DFT-r2SCAN gives AgMgInTe3 [Cm] (remark: doubtful) a harmonic average of the effective mass of holes over crystal directions of 0.627 m_0. DFT-r2SCAN gives Pb2ZrSnO6 [Pmm2] (+2% biaxial strain in the (001) plane) (remark: doubtful) a harmonic average of the effective mass of holes over crystal directions of 1.701 m_0. r2SCAN+D3(BJ) predicts that C12H14N4O2 [P21/c, #14] (under 1.5 GPa) (remark: doubtful) has a harmonic average of the effective mass of holes over crystal directions of 6.166 m_0. DFT-r2SCAN gives NaYAg2Cl6 [R3, #146] (under 6 GPa) (remark: doubtful) a harmonic average of the effective mass of holes over crystal directions of 1.821 m_0. TASK gives Ba5Bi2OSe [P4/mmm] (on the lattice of Ba5Bi2OTe) a harmonic average of the effective mass of holes over crystal directions of 0.342 m_0. TASK predicts that HgSnS [P3m1, #156] has a harmonic average of the effective mass of holes over crystal directions of 0.623 m_0. DFT-PBEsol gives TlCaSbCl6 [P312] a harmonic average of the effective mass of holes over crystal directions of 1.405 m_0. HLE16 gives Mg3Cd4Se7 [R3m, #160] (lattice parameters set to Mg3Zn4Se7 values) a harmonic average of the effective mass of holes over crystal directions of 0.635 m_0. DFT-PBEsol predicts that InSbF6 [C2/m, #12] (-1.5% strain applied along the [100] axis) (remark: doubtful) has a harmonic average of the effective mass of holes over crystal directions of 1.226 m_0. DFT-PBEsol gives Pb2SnS3 [Amm2, #38] a harmonic average of the effective mass of holes over crystal directions of 0.173 m_0. DFT-r2SCAN predicts that LaYLu2O6 [P4/mmm, #123] has a harmonic average of the effective mass of holes over crystal directions of 0.888 m_0. rVV10 gives C4F6 [R-3m, #166] (under 6 GPa) (remark: doubtful) a harmonic average of the effective mass of holes over crystal directions of 4.496 m_0. GLLB-SC gives ordered Cs0.5K0.5IO3 [Pm, #6] a harmonic average of the effective mass of holes over crystal directions of 0.749 m_0. DFT-PBEsol gives RbCaSbBr6 [P-31m, #162] a harmonic average of the effective mass of holes over crystal directions of 1.726 m_0 and an energy relative to the P312 ordering of 60.15 meV/atom. SCAN predicts that PbCd2ZnSe4 [P1, #1] has a harmonic average of the effective mass of holes over crystal directions of 0.732 m_0. DFT-PBEsol gives Li2ZnGeS4 [Pmn21, #31] a harmonic average of the effective mass of holes over crystal directions of 0.774 m_0. BEEF-vdW predicts that Li6AsSb [P-6m2] has a harmonic average of the effective mass of holes over crystal directions of 0.421 m_0. DFT-HSE06 gives cubic perovskite sodium niobium oxide (under 2 GPa) (remark: doubtful) a harmonic average of the effective mass of holes over crystal directions of 1.480 m_0. DFT-PBEsol predicts that delafossite ScCuO2 [R-3m, #166] (remark: doubtful) has a harmonic average of the effective mass of holes over crystal directions of 0.901 m_0. mBJ gives Ga2AlP3 [Cm, #8] a harmonic average of the effective mass of holes over crystal directions of 0.324 m_0. DFT-r2SCAN predicts that Mg6Te5Se [C2/m, #12] (-2.4% strain applied along the [010] axis) has a harmonic average of the effective mass of holes over crystal directions of 0.362 m_0, a strain energy per atom of 4.192 meV/atom and a longitudinal stress in uniaxial tension (+) or compression (−) of -2.249 GPa. DFT (LDA) gives GeH3BCl5PSn [P21/m] (at 1 GPa) (remark: doubtful) a harmonic average of the effective mass of holes over crystal directions of 2.057 m_0. mTASK gives Ba2SrZr2TiO9 [P-3m1, #164] (remark: doubtful) a harmonic average of the effective mass of holes over crystal directions of 1.274 m_0. DFT (LDA) gives C10H18Br2N4S2Sn [P-1, #2] (remark: doubtful) a harmonic average of the effective mass of holes over crystal directions of 5.049 m_0.